First-principles data

When F vacancy hopping in fluorite-type SrF2 (1+ charge state) is calculated with RPA+ on HSE06's orbitals, the single-hop diffusion barrier at the shortest hop distance of 2.90 Å is 0.36 eV.
When Ni migration by the vacancy mechanism in TiSi2 (Fddd) (C54, on Ti's site, paired with a vacancy of Ti) is calculated with r²SCAN, the migration barrier along [1 1 0] is 3.85 eV, the highest transition-state energy among solute hops is 3.62 eV, the activation barrier for migration along the (0 0 1) plane (upper bound) is 4.05 eV and the activation barrier for 3D migration (upper bound) is 4.10 eV.
We ran RPA+ on r²SCAN's orbitals on vacancy-mediated Zn diffusion on the In sublattice in bixbyite In2O3 (4- charge state) (remark: The guest and the vacancy have formal charges of one sign, so they may repel, and be kept together only by the definition; this method missed its lab check) and found that its migration energy barrier for 3D percolation is 2.03 eV.
When Sn interstitial migration in anatase TiO2 (4+ charge state) is calculated with RPA+ on r²SCAN's orbitals (remark: In r2SCAN a form with the displaced host atom further from the guest, or the host further rearranged, lies up to 0.2 eV below the lowest compact form; this method missed its lab check), the migration energy barrier for 3D percolation is 1.39 eV.